We ran rVV10 on Zr2I5Cl (space group Amm2) and found that its formation energy is -1.41 eV per atom. When the (110) surface of TaWMoSi6 (space group I4mm) (6.8 Å film) is calculated with r2SCAN+SOC (remark: doubtful: it includes the strain energy of another functional's geometry), the surface energy is 2.31 J/m².